First-principles data

When O-site C complexed with Zr-site Mg in monoclinic zirconium dioxide (space group P21/c) (charge -1, spin 1/2, on the O site with 3 Zr at a mean 2.09 Å, about C1 symmetry, nucleus: Zr with 6 O at 2.10 to 2.29 Å and 1 C at 2.38 Å, 2.38 Å from the atom with the most spin) is calculated with HSE06 (remark: this charge is never the stable one; the isotropic part lacks core polarization), the ⁹¹Zr anisotropic hyperfine coupling constant b (A∥ = a + 2b) is -9.59 MHz.
When Hf-site Al complexed with O-site F in HZO (space group Pc) (polar orthorhombic phase, Hf and Zr in alternate (001) planes, charge -1, spin 1/2, on the O site with 2 Hf and 1 Zr at a mean 2.11 Å, about C1 symmetry, nucleus: Zr with 7 O at 2.07 to 2.26 Å, 3.52 Å from the atom with the most spin) is calculated with PBEsol on HSE06 geometries (remark: hardly checked against measurements for such a metal; the orbital term is left out, and may be large; the isotropic part lacks core polarization), the ⁹¹Zr anisotropic hyperfine coupling constant b (A∥ = a + 2b) is 1.78 MHz.
We ran PBEsol on HSE06 geometries on P on Si's site next to a vacancy of Zr in ZrSiO4 (space group I41/amd) (charge 0, spin 1/2, about C1 symmetry, nucleus: Zr with 8 O at 2.12 to 2.28 Å, 4.22 Å from the atom with the most spin) (remark: this charge is never the stable one; the isotropic part lacks core polarization) and found that its ⁹¹Zr anisotropic hyperfine coupling constant b (A∥ = a + 2b) is -0.20 MHz.